Computed values

DFT (r2SCAN) run on CrPd3Cu2 [Cmmm] finished: electronic DOS at the Fermi energy = 0.55 per eV per atom
DFT (r2SCAN) run on La4O4Se2S [Amm2, no. 38] finished: average Bader charge of La = 2.06 e, average Bader charge of O = -1.36 e, average Bader charge of Se = -0.76 e, average Bader charge of S = -1.28 e